Calculated properties

Q: What does PET-OMAD-S (machine-learned potential) give for CdCN₂ (space group C2/m)?
A: The B_0 is 92 GPa.